Simulation summary

Crystal  Space group  System  Method  Remark  Result
monoclinic Be₂Al₆O₁₁ (beryllium aluminum oxide)  No. 15  -  r²SCAN  -  E_f -3.17 eV/atom
Ti5Ge3  P63/mcm  -  r²SCAN  -  shear modulus 89 GPa; Young's modulus 220 GPa
triclinic Gd₈Y₄Al₁₇Si₃O₄₅N₃  No. 1  -  r²SCAN  -  shear modulus 111 GPa; Young's modulus 277 GPa
orthorhombic La₄MgSi₄ (lanthanum magnesium silicide)  No. 62  -  r²SCAN  -  shear modulus 25 GPa; Young's modulus 65 GPa
triclinic CuV₂F₁₂ (copper vanadium fluoride)  No. 2  -  r2SCAN+U+rVV10  -  V/N 11.9 A^3/atom
trigonal TiMn₂Co₄Sb₃ (titanium manganese cobalt antimonide)  No. 156  -  r²SCAN  the magnetic order is undecided  net magnetic moment μ 0.00 μ_B/atom
rhombohedral Ba₂YCu₂Si₂ (barium yttrium copper silicide)  No. 166  -  r2SCAN+rVV10  -  ρ 4.66 g/cm3; formation energy ΔE_cp relative to the most competing phases 28 meV per atom; E_coh 4.30 eV/atom; DOS at E_F 0.32 per eV per atom
monoclinic SnWO₄ (tin tungstate)  No. 15  -  r²SCAN  -  net magnetic moment μ 0.00 μ_B/atom
tetragonal RbGaTe₂ (rubidium gallium telluride)  No. 140  -  G0W0@r2SCAN  -  calculated G₀W₀ quasiparticle band gap 2.06 eV
triclinic RbCaAl₃Si₅O₁₆  No. 2  -  r2SCAN+rVV10  -  weighted surface energy of the Wulff shape 0.73 J m⁻²; percentage of total facet area from the dominant form in the equilibrium morphology 55 %; Wulff shape flatness 2.5; elongation of the Wulff shape 1.23; equilibrium crystal shape (ECS) sphericity Ψ 0.75; energy of formation for a particle 5 nanometres in size -3.062 eV/atom
orthorhombic Lu-Al compound LuAl₄ (105)  No. 74  -  r²SCAN  on (105), next to Al and Lu, at a higher saddle than the lowest, with the bond at 1.23 Å  N₂ dissociation TS energy (r2SCAN) 0.60 eV
Cs2Cu2MgI6  P21/m  (10-2) surface  r2SCAN+rVV10  -  E_surf 0.23 J m⁻²